| Crystal | Symmetry | Case | Method | Result |
|---|---|---|---|---|
| YCuP2Se6 | P-31c | - | PBEsol | mean electron effective mass 0.76 electron masses |
| In$_{2}$Se$_{5}$ | Cc, monoclinic | -1% [100] uniaxial strain | r²SCAN+D3(BJ) | calculated smallest direct gap 1.578 eV |